Computed values

InCuNi4 [F-43m] by TASK (remark: not the ground state; doubtful) => mean density of states in a window of roughly ±0.4 eV centred on E_F 0.886 states/eV per atom
In6Cu7 [R-3m] by PBEsol => mean density of states in a window of roughly ±0.4 eV centred on E_F 0.330 states/eV per atom
AlNiIrY2 [Imm2] by r²SCAN => mean density of states in a window of roughly ±0.4 eV centred on E_F 0.687 states/eV per atom
MoWTa2S8 [P3m1] by HSE06+D3(BJ) => mean density of states in a window of roughly ±0.4 eV centred on E_F 0.277 states/eV per atom
GaNiPdBa [R3m] by PBEsol => mean density of states in a window of roughly ±0.4 eV centred on E_F 0.543 states/eV per atom
Pt5Rh3 [C2], neutral point defect Va_Rh (next to 8 Pt and 4 Rh), 32 atoms/cell by r²SCAN => mean density of states in a window of roughly ±0.4 eV centred on E_F 1.457 states/eV per atom
B11 CuTi, point defect Li_Cu, 5% Li doping by HSE06 => mean density of states in a window of roughly ±0.4 eV centred on E_F 0.438 states/eV per atom
AlCuPt2 [P4/mmm] by optB88-vdW => mean density of states in a window of roughly ±0.4 eV centred on E_F 0.220 states/eV per atom
PdNiPt2Zr4 [Pm] by LAK => mean density of states in a window of roughly ±0.4 eV centred on E_F 0.725 states/eV per atom
GaRu3Ti2 [P4/mmm], neutral point defect Va_Ga, 24 atoms/cell by PBEsol => mean density of states in a window of roughly ±0.4 eV centred on E_F 0.638 states/eV per atom
BaSrZn2SiSn [P3m1] by PBEsol => mean density of states in a window of roughly ±0.4 eV centred on E_F 0.328 states/eV per atom
In3N2As [P3m1], point defect C_N (site 1 of 2), site fraction 1/8 by HSEsol => mean density of states in a window of roughly ±0.4 eV centred on E_F 0.087 states/eV per atom